r²SCAN predicts that a Zn atom (bonded to 4 O; 3.64 Å from the defect) at an O vacancy holding one H (charge -1; as H on metal; the missing O was bonded to 2 In, 1 Ga and 1 Zn; nearest metals In at 1.8 Å, In at 2.2 Å, Ga at 2.4 Å, Zn at 2.8 Å and Zn at 3.4 Å) in amorphous multicomponent oxide with In, Ga and Zn cations in a mole ratio of 2:1:3 (remark: not checked against measurements; a learned potential made the glass; it may ionize in a larger cell; metals trap two of the electrons, and in HSE06 such forms are almost never as stable as charge +1; includes a lasting rearrangement of the glass; without the cell's charged background, about 0.2 eV higher per unit of positive charge; with the core hole its sign may differ) has a Zn 1s binding energy shift in the initial-state approximation, relative to the Zn mean in the pristine film of 0.09 eV and a Zn 1s binding energy shift without final-state effects, relative to the same atom in the absence of the defect of 0.04 eV.
r²SCAN predicts that an O atom (bonded to 2 In and 1 Ga; 2.69 Å from the defect) (the higher in shift of 2 such) at an O vacancy holding two H (charge 0; as two H on metals; the missing O was bonded to 3 In and 1 Ga; nearest metals In at 1.9 Å, In at 2.1 Å, Ga at 2.4 Å, In at 2.5 Å and In at 3.9 Å) in a-InGaO (In:Ga = 1:1) (remark: not checked against measurements; a learned potential made the glass; with the core hole its sign may differ) has an O 1s binding energy shift in the initial-state approximation, relative to the O mean in the pristine film of 0.21 eV and an O 1s binding energy shift without final-state effects, relative to the same atom in the absence of the defect of 0.02 eV.
r2SCAN+rVV10//rev-vdW-DF2 gives the reaction HCHO* → CH2* + O* on Mo(110) precovered with 1.7 C6H6 per nm² (1.75 nm² cell) (remark: not checked against measurements) a Δ_rE for separately adsorbed species of -1.74 eV.
LDA predicts that ZB GaN containing 12.5% lithium and 25% zirconium (cation basis) (no applied stress, one SQS realization with cell contents Ga30Zr12Li6N48) (remark: not checked against measurements) has an energy difference from the wurtzite phase, E − E_wurtzite of 97.2 meV per formula unit.
r²SCAN gives wurtzite-type Zn0.67Mg0.33O containing Sc at 8.33% of cation sites and charge-balancing cation vacancies at 4.17% of cation sites (no applied stress, one SQS realization with cell contents Zn26Mg16Sc4O48) (remark: not checked against measurements) an a-axis lattice parameter of 3.301 Å and a lattice parameter c of 5.019 Å.
r²SCAN predicts that Au at an interstitial site (Au_i) in WO3 (P21/c) (remark: this charge state isn't settled) has an Au–O nearest-neighbour bond length for charge +4 of 2.02 Å, an Au–O nearest-neighbour bond length for charge +3 of 1.95 Å and an Au–O nearest-neighbour bond length for charge +1 of 2.26 Å.
optB88-vdW//rev-vdW-DF2 gives the reaction CH3CHCH2* → CH2CHCH2* + H* on Si-terminated PtSi(011) (axes b < a < c) precovered with 15.8 Si per nm² (1.58 nm² cell) (remark: the same calculation in rev-vdW-DF2 missed its lab check on clean surfaces' barriers; the barrier may be too high, as the path starts above the reactants' lowest state; the surface itself rearranges; the search may have missed a lower arrangement of the layer) an apparent activation energy relative to the gas-phase reactant of -0.03 eV.
LDA + Kubo-Greenwood on PBEsol geometries predicts that randomly distributed substitutional F on Si sites in NiSi (Pnma) (Si-site fraction 6%, overall site fraction 3.1/100, no phonons, direction-averaged) (remark: a cell changed shape, which a film might not allow) has a residual resistivity ρ_0 of 82.6 μΩ-cm and a residual resistivity per unit defect concentration of 26 μΩ cm per % of sites.
r2SCAN on HSE06 geometries predicts that a S-for-O substitution (S_O) in ordered Hf0.5Zr0.5O2 (Pc) (polar orthorhombic phase, Hf and Zr in alternate (001) planes, charge +1, spin 1/2, on the O site with 2 Hf and 1 Zr at a mean 2.11 Å, about C1 symmetry, nucleus: O with 2 Hf at 2.07 to 2.20 Å and 1 Zr at 2.17 Å, 2.6 Å from the atom with the most spin) (remark: this charge is never the stable one) has a spin-up minus spin-down electron count in the atom's Voronoi cell of 0.108 electrons.
HISS predicts that the arsenic vacancy near the interface between HfO2 and Ga-terminated GaAs(001) (1.8 Å into the GaAs from interface 1, the upper cation-terminated (001) face of GaAs against HfO2, at a site bonded to 4 Ga, Fermi level at the VBM of GaAs, against grey As) (remark: one site in one model; the defect moves or rebonds away from this site; not converged with the cell's size; not checked against measurements) has an E_form(q = -3) of 7.03 eV.
LAK on r2SCAN geometries predicts that F-43m GaSb with [C_Sb] = 1.1×10²¹ cm⁻³ (6.25% of Sb sites) (non-SOC calculation, ordered array of charge-neutral dopants, undoped r2SCAN+rVV10 cell parameters) (remark: not checked against measurements) has a distance of the Fermi level below the top of the valence band when as many holes are added to the undoped host's rigid bands of 0.388 eV and a DOS(E_F) of the pristine host under equivalent rigid-band hole doping of 4.7e+21 per eV per cm³.
r2SCAN+rVV10 predicts that Ta/1T-SnS2 monolayer with one upper-face S monovacancy (one Ta atom, no substrate) (remark: this method missed its lab check; may not be converged; at its deepest site the atom has taken the place of one Sn, which it pushed off) has an E_sheet + E_free atom − E_sheet+atom at the most stable site of 9.02 eV, an energy at the most stable site relative to bulk Ta of -0.71 eV and an energy at the most stable site relative to an adatom on the pristine sheet of -1.96 eV.
harmonic transition-state theory on RPBE//rev-vdW-DF2 predicts that the reaction SiF* → F* + Si* on Si-terminated tetragonal WSi2(112) precovered with 16.9 Si per nm² (simulation cell of 1.24 nm² in the surface plane) (remark: the surface itself rearranges; the layer rearranges into a lower form than its reference; the layer has a lower arrangement that the search missed; counts from the reactant's rearranged layer) has a log10 of the forward rate constant in s⁻¹ at 200 °C of -3.2, a log10 of the forward rate constant in s⁻¹ at 300 °C of -0.4 and a log10 of the forward rate constant in s⁻¹ at 400 °C of 1.5.
binary-encounter-Bethe (BEB) theory on G0W0 levels//ωB97X-D3(BJ) predicts that gaseous Ge(OEt) (name: ethoxogermanium) (remark: not checked against measurements) has an incident electron energy at maximum ionization cross section of 68 eV.
TASK predicts that N on Si's site near the interface of pseudomorphic Si0.75Ge0.25 on Si(001) (Si0.75Ge0.25 side of interface 1, d = 7.9 Å) (remark: one site in one model; one charge is only metastable; the same calculation in HSE06 missed its lab check) has an energy of the +1/0 transition level relative to the valence-band edge of Si0.75Ge0.25 of -0.17 eV.
LAK on r2SCAN geometries predicts that an O atom (bonded to 4 In; 3.11 Å from the defect) at an O vacancy (charge 0; the missing O was bonded to 4 In; nearest metals In at 1.8 Å, In at 2.1 Å, In at 2.2 Å, In at 2.8 Å and In at 3.5 Å) in amorphous In-Ga-Zn oxide (In:Ga:Zn = 4:1:1) (remark: such values missed their lab check; a learned potential made the glass; includes a lasting rearrangement of the glass) has a ¹⁷O C_Q of -1.16 MHz.
HSE predicts that interstitial H at the interfaces of SiO2 on both polar surfaces of Al0.25Ga0.75N (SiO2/Al0.25Ga0.75N(000-1) (N face) interface 2, 4.8 Å into the Al0.25Ga0.75N, 1 N bonded at q = +1, 3 Al bonded at q = -1) (remark: one site in one model; this method missed its lab check) has an effective U for charge state 0 of -2.08 eV.
r²SCAN predicts that an O atom (bonded to 3 In and 1 Zn; 3.74 Å from the defect) at an O vacancy (charge +2; the missing O was bonded to 3 In; nearest metals In at 2.4 Å, In at 2.5 Å, In at 3.0 Å, Zn at 3.1 Å and In at 3.2 Å) in amorphous In-Ga-Zn oxide (In:Ga:Zn = 3:1:1) (remark: not checked against measurements; a learned potential made the glass; without the cell's charged background, about 0.2 eV higher per unit of positive charge; with the core hole its sign may differ) has an O 1s binding energy shift in the initial-state approximation, relative to the O mean in the pristine film of -0.39 eV and an O 1s binding energy shift without final-state effects, relative to the same atom in the absence of the defect of -0.05 eV.
PBEsol on HSE06 geometries predicts that the complex formed by H at an interstitial site and a Mg-for-Zr substitution (H_i–Mg_Zr) in monoclinic ZrO2 (charge 0, spin 1/2, about C1 symmetry, nucleus: O with 1 H at 1.74 Å, 2 Zr at 2.07 to 2.12 Å and 1 Mg at 2.11 Å, 2.7 Å from the atom with the most spin) (remark: this charge is never the stable one) has an isotropic part of the ¹⁷O hyperfine tensor of -5.80 MHz, a ¹⁷O anisotropic HFCC A_aniso (A∥ = A_iso + 2A_aniso) of -7.55 MHz, an electric quadrupole interaction constant eQV_zz/h of O-17 of 0.99 MHz and a spin-up minus spin-down electron count in the atom's Voronoi cell of 0.047 electrons.
r2SCAN ΔSCF on r2SCAN+rVV10 geometries gives a surface Si atom (bonded to 3 Ge, and to Cl of the adsorbate; 0.5 Å below the adsorbate-free surface's top heavy atom) beside reacted BCl3 (split into BCl2 (on Ge) and Cl (on Si)) on (100)-oriented Si0.5Ge0.5 with a bare surface (tilted dimers, p(2×2) superstructure) (0.82 nm⁻² coverage) (remark: its lab check passed, but had no case like this; one random arrangement of the alloy; other products may be lower) a Si 2p3/2 BE (vs. E_vac of the adsorbate-free surface, one-point calibration to experiment) of 105.01 eV, a Si 2p3/2 core-level shift with respect to the substrate line of 0.80 eV, an initial-state contribution to the substrate-referenced silicon 2p3/2 binding-energy shift of 0.65 eV and a screening component of the substrate-referenced silicon 2p3/2 binding-energy shift of 0.15 eV.
rev-vdW-DF2 gives substitutional Pd at the Si site 2.6 Å below the Si-terminated (011) surface of MnP-type RhSi (indexed with b < a < c) (remark: this method missed its lab check on pure metals) an E_sub (Pd replacing Si, solid Pd and Si as references) of 2.94 eV and an impurity segregation energy, E(this site) − E(same site type 4.2 Å deep) of -0.07 eV.
harmonic transition-state theory on optB88-vdW//rev-vdW-DF2 gives the reaction Si2H6* → 2 SiH3* on Si-terminated C54-TiSi2(111) precovered with 1.7 C6H6 per nm² (1.82 nm² cell) (remark: the same calculation in rev-vdW-DF2 missed its lab check on clean surfaces' barriers; the saddle is mainly another motion than the bond's breaking; further bonds break past the saddle) a log10 of the reverse rate constant in s⁻¹ at 300 °C, per site at unit coverages of 8.4 and a log10 of the reactive sticking coefficient at 300 °C, neglecting site blocking by the layer of -0.6.
HISS predicts that the complex formed by an O vacancy defect and an Ag-for-Zn substitution (v_O–Ag_Zn) in B4 ZnO (net spin moment: 1 μB for charge 0, 0 μB for charge -1) (remark: one charge is never the lowest (negative U); such barriers missed their lab check, and real ones can be far lower) has a classical electron capture barrier at charge 0 from the configuration coordinate diagram of 0.02 eV, a Marcus activation energy for electron capture by the defect in charge state 0 of 0.02 eV, a classical barrier to hole trapping by the defect in charge state -1, from configuration-coordinate curves of 0.63 eV and a Marcus hole-capture barrier, q = -1 of 0.43 eV.
a mean-field microkinetic model on r2SCAN+rVV10//rev-vdW-DF2 (worse than guessing on published processes) predicts that thermal ALD of CuAl on Al/Cu-terminated η2-CuAl(001) (axes b < c < a) from [CuCl]3, then AlH3(N(CH3)3) (doses: 10 Pa for 2 s then 100 Pa for 10 s, with 5 s purges) (remark: this model missed its lab check; growth may be false or begin too cold, as the functionals may put it too far downhill; growth from the precursor alone may be false; saturation is unsure, as dense layers rebuild the surface; growth, off the film's composition; the co-reactant alone keeps depositing its own metal) has a net Al GPC at 100 °C of 0.00 atoms/nm² and a net Cu GPC at 100 °C of 1.1 atoms/nm².